DFT results

Calculations on BiCsSTe [R3m, no. 160] with r²SCAN+SOC (remark: doubtful) yield a hole mass (harmonic mean over directions) of 0.368 m_e.
With r2SCAN, we obtain for Zn₃Be₂Se₄Te [Imm2, no. 44] (remark: doubtful) a hole mass (harmonic mean over directions) of 0.372 m_e.
Calculations on ordered Hf₀.₇₅Ti₀.₂₅RhSb [P4̄3m, no. 215] with r2SCAN yield a hole mass (harmonic mean over directions) of 0.422 m_e.
With r2SCAN, we obtain for Sc2CF2 [P-3m1] (remark: doubtful) a hole mass (harmonic mean over directions) of 1.091 m_e.
With PBEsol, we obtain for Cs₂TeCl₄I₂ [I4/m, no. 87] a hole mass (harmonic mean over directions) of 2.388 m_e, a shear modulus (Hill average) of 4.97 GPa, a Young's modulus (Hill average) of 12.92 GPa, an elastic constant C11 of 18.91 GPa and an elastic constant C12 of 7.11 GPa.
With r2SCAN, we obtain for HgK₂SiS₄ [I4̄2m, no. 121] a hole mass (harmonic mean over directions) of 1.544 m_e.
Calculations on rubidium hafnium chloride [P3̄m1, no. 164] with PBEsol (remark: doubtful) yield a hole mass (harmonic mean over directions) of 1.675 m_e.
Calculations on Pb2HfSnO6 [Imm2] with mBJ (remark: doubtful) yield a hole mass (harmonic mean over directions) of 1.880 m_e.